First-principles data

formula & space group & case & method & remark & E(-2/0) - E$_{VBM}$ [eV] & E$_{CBM}$ - E(-2/0) [eV] \\
\hline
Ti3Sn7O20 & Cmmm & interstitial O & HSE06 hybrid DFT & further charges may be stable & 2.72 & 0.99 \\